At the HSE06 on r²SCAN geometries level, F_C at the Si-core 90° Shockley partial in the basal plane of silicon carbide [P63mc, no. 186] (4H polytype, Burgers vector 1/3⟨1-100⟩, line along ⟨11-20⟩, glide plane (0001), core structure: glide set, with the single-period reconstruction, one defect per 12.3 Å of line) (remark: not checked against measurements) shows a charge transition level ε(0/-1) in the bulk, relative to the VBM of 3.02 eV.